Formula & Symmetry & System & Theory & Remark & Result & observed \\
\hline
La16FePd31B32C16 & I-42m & - & r2SCAN meta-GGA & - & density ρ 7.89 g/cm³; E_hull (compound itself excluded from the hull) 34 meV/atom; E_coh per atom 5.93 eV per atom; density of states at the Fermi energy 0.35 per eV per atom & - \\
MgPdTe & No. 216 & (210) surface plane & r2SCAN meta-GGA & - & surface energy per unit area 0.70 J m⁻² & - \\
Zn2TeS & I-42d & Al on Zn's site & r2SCAN, against HSE06's band edges & - & depth of the donor charge transition level from the CBM 0.05 eV; acceptor ionisation energy (EA − EV) 2.46 eV; deepest defect transition level, from the nearer of the VBM and CBM 0.05 eV & - \\
Y8V7MoO32 & No. 82 & - & B3LYP & the magnetic order is undecided & magnetic moment 0.02 μB per atom & - \\
Bi7CrSi8O28 & No. 1 & - & r2SCAN meta-GGA & - & bulk modulus 91 GPa & - \\
orthorhombic calcium zirconium oxide & - & - & r2SCAN, of the electrons alone, at long wavelengths & - & real part of the refractive index 2.065; linear birefringence 0.020 & refractive index = 2.05 (orthorhombic perovskite, at 589 nm, least principal value) \\
HfCo4Ge2 & No. 136 & - & r2SCAN meta-GGA & - & bulk modulus 175 GPa & - \\
CrB-type ThIr & - & (111) surface plane & r2SCAN meta-GGA & - & work function φ 3.36 eV & - \\
LaMgPd & No. 189 & (21-31) surface plane & DFT (PBEsol) & - & surface energy per unit area 1.06 J m⁻² & - \\
Zr36CrGe17N18 & No. 38 & - & DFT (PBEsol) & - & density ρ 7.19 g/cm³; E_hull (compound itself excluded from the hull) 128 meV/atom; density of states at the Fermi energy 0.42 per eV per atom & - \\
TiIrO4 & No. 65 & neutral O vacancy (V_O) & r2SCAN meta-GGA & - & neutral vacancy formation energy E_f for the highest-electronegativity element 3.76 eV; vacancy-induced change in total magnetic moment 0.00 μ_B & - \\
ScPO4 & Pnma & ion: H, by: interstitial, directions: 1 & a search for hops corrected in HSE06 (with a learned potential, which alone relaxed some or all structures) & - & hydrogen interstitial migration energy along the most favorable pathway (HSE06) 0.249 eV & - \\